First-principles data

[DFT-HSE06] Ti5PtZn2 [C2/m], In substituting for Zn, 1 in 8: DOS within ~0.4 eV of E_F = 0.684 states/eV per atom
[DFT-r2SCAN] ordered Sc1.5In0.5N [P6_3/mmc, No. 194], As atom occupying a N lattice site, on 1 of 12 sublattice sites (remark: doubtful): DOS within ~0.4 eV of E_F = 0.328 states/eV per atom
[HSE12s] Ta10Ga6N [P-31m, No. 162] (remark: doubtful: the average over energy may be far from the value at the Fermi level itself, and can even change the other way): DOS within ~0.4 eV of E_F = 0.317 states/eV per atom
[DFT-PBEsol] MnIr3Al2 [P-3m1, No. 164]: DOS within ~0.4 eV of E_F = 0.355 states/eV per atom, DOS spin polarization near E_F = 75.48 %, maximum local spin moment = 3.417 μB
[r2SCAN+rVV10+SOC] In3GaP2Sb2 [Pm, No. 6], Cd atom occupying an In lattice site (site 1 of 3), on 1 of 12 sublattice sites: DOS within ~0.4 eV of E_F = 0.121 states/eV per atom
[DFT-r2SCAN] Y5Pd4Ga [P4/mmm, No. 123]: DOS within ~0.4 eV of E_F = 0.549 states/eV per atom
[MS-PBEl] Ir2Co5 [R-3m, No. 166], Rh atom occupying a Co lattice site (site 2 of 3), 20% Rh substitution: DOS within ~0.4 eV of E_F = 1.062 states/eV per atom, DOS spin polarization near E_F = -32.77 %, net μ_spin per cell = 9.235 μB, maximum local spin moment = 2.037 μB
[r2SCAN-L] Hf5NbN6 [R32, No. 155], Sn atom occupying a Hf lattice site (site 2 of 2), 20% Sn substitution: DOS within ~0.4 eV of E_F = 0.282 states/eV per atom
[r2SCAN+rVV10] VNi [Pnma], Au substituting for Ni (11-fold site), 1 in 16: DOS within ~0.4 eV of E_F = 0.970 states/eV per atom
[DFT-PBEsol] MgPt12Ga3 [P4/mmm, No. 123]: DOS within ~0.4 eV of E_F = 0.617 states/eV per atom
[TM] HfRh6Si4 [P-6m2, No. 187], neutral Si monovacancy (9-fold site), 33-atom host supercell: DOS within ~0.4 eV of E_F = 0.464 states/eV per atom
[DFT-PBEsol] NbO [Pm-3m, No. 221], Fe atom occupying a Nb lattice site, on 1 of 12 sublattice sites: DOS within ~0.4 eV of E_F = 0.432 states/eV per atom, DOS spin polarization near E_F = -5.79 %, net μ_spin per cell = 2.321 μB, maximum local spin moment = 2.559 μB
[MS-PBEl] ZrAgInSn [Pmmm, No. 47]: DOS within ~0.4 eV of E_F = 0.383 states/eV per atom
[DFT-r2SCAN] ordered NbW2.5Mo2.5 [C2/m, No. 12], Re atom occupying a W lattice site (next to 3 Mo, 2 Nb and 3 W), 20% Re substitution: DOS within ~0.4 eV of E_F = 0.469 states/eV per atom
[r2SCAN+SOC] SrMg4La5 [P4/mmm]: DOS within ~0.4 eV of E_F = 1.112 states/eV per atom
[OFR2] Y2Sn3Sb [I41/amd], neutral Y-on-Sn antisite (12-fold site), 24-atom cell: DOS within ~0.4 eV of E_F = 0.467 states/eV per atom
[DFT-PBEsol] Cu3Au-type MnPt3, Nb atom occupying a Mn lattice site, on 1 of 8 sublattice sites (remark: doubtful): DOS within ~0.4 eV of E_F = 0.732 states/eV per atom
[MVS] PdPtGe [P4/nmm]: DOS within ~0.4 eV of E_F = 0.188 states/eV per atom
[DFT-HSE06] La2ScZn3Ga4 [C222, No. 21], Sn atom occupying a Zn lattice site (4-fold site), on 1 of 9 sublattice sites: DOS within ~0.4 eV of E_F = 0.310 states/eV per atom
[DFT-PBEsol] Sr2IrCoSi2 [P-4m2, No. 115], Pt atom occupying an Ir lattice site, on 1 of 4 sublattice sites: DOS within ~0.4 eV of E_F = 0.532 states/eV per atom
[r2SCAN+SOC] Hf2Ti2GeSi7 [C2], neutral Si vacancy (next to 1 Ge, 3 Hf, 4 Si and 2 Ti), 24-atom cell: DOS within ~0.4 eV of E_F = 0.432 states/eV per atom
[DFT (LDA)] Ti4C3Bi [P63/mmc], Hf substituting for Ti (6-fold site), 12.5% Hf: DOS within ~0.4 eV of E_F = 0.498 states/eV per atom
[DFT-PBEsol] BaSr4InAl5 [P-6m2, No. 187], Mg atom occupying an Al lattice site (3-fold site), on 1 of 20 sublattice sites: DOS within ~0.4 eV of E_F = 0.595 states/eV per atom
[DFT-r2SCAN] TaPdZn2 [P4/mmm, No. 123]: DOS within ~0.4 eV of E_F = 0.399 states/eV per atom